DFT results

| Formula | Symmetry | System | Method | Shortest F-V interatomic distance [Å] | Shortest F-N interatomic distance [Å] | Distance from F to the nearest ideal V lattice site (vacant) [Å] |
|---|---|---|---|---|---|---|
| N1 V2 | No. 162 | F bound to the V vacancy, F next to 3 V and 1 N | r2SCAN | 1.98 | 2.29 | 1.23 |